First-principles data

Calculations on ScYTa2O8 (space group #3) with r2SCAN+rVV10 (remark: doubtful) yield a mean electron effective mass of 2.53 electron masses.

Calculations on GaAlB2N4 (space group #160) with r2SCAN yield a mean electron effective mass of 0.41 electron masses.